formula; symmetry; case; theory; remark; result
AlMe2Cl adsorbed on fluorinated wurtzite ZnO(10-10), with 11.9 F per nm²; -; coverage 0.75 per nm², reacted: split into AlC2H6 (on F, O and Zn) and Cl (on Zn), 1 Al-Cl bond opened; rev-vdW-DF2//r²SCAN+rVV10; "not checked against measurements; counts from the monomer, though the vapour can be largely dimers; the surface is metastable, as it has a lower form; other products may be lower"; reactive adsorption energy from the gas (negative if exothermic) -1.73 eV
a free-standing (011) film of 8 cation layers cut from monoclinic (P21/c) ZrO2; -; with 1 H2O taken up on each face per 38 Å² cell; r²SCAN+rVV10; not checked against measurements; "mean bond length in cation layer 1 (counted from the surface, mean of both faces) 2.099 Å; mean bond length in cation layer 2 (counted from the surface, mean of both faces) 2.140 Å; mean bond length in cation layer 3 (counted from the surface, mean of both faces) 2.140 Å; mean bond length in cation layer 4 (counted from the surface, mean of both faces) 2.141 Å"
zinc-blende InP; F-43m; Au on In's site, charge -2, no free-carrier scattering, 1e20 defects/cm³; HSE06 (partly with r²SCAN force constants) + T-matrix and Boltzmann transport; "the same calculation in r2SCAN missed its lab check on dopants that give free carriers; the defect's scattering is probably a little low"; "mean phonon-defect scattering rate from the force-constant change alone (0.5 THz) 0.015 ns⁻¹; mean phonon-defect scattering rate from the force-constant change alone (1 THz) 0.61 ns⁻¹; mean phonon-defect scattering rate from the force-constant change alone (1.5 THz) 67 ns⁻¹; mean phonon-defect scattering rate from the force-constant change alone (2 THz) 40 ns⁻¹; mean phonon-defect scattering rate from the force-constant change alone (3 THz) 44 ns⁻¹"
diamond-cubic Ge; Fd-3m; Hf on Ge's site, neutral, Hf relaxed off the site, like an interstitial beside a vacancy; PBEsol (partly with r²SCAN force constants) + T-matrix and Boltzmann transport; "the same calculation in r2SCAN missed its lab check; rough, as it's largely extrapolated to long waves; rough, as its electronic state depends on the k-points; the host's gap nearly or wholly closes in this functional; rough, as an atom is too loosely held to be harmonic; sensitive to a small gap between the defect's levels"; lattice thermal conductivity at 300 K (1e21 defects/cm³) 2.24 W/(m K)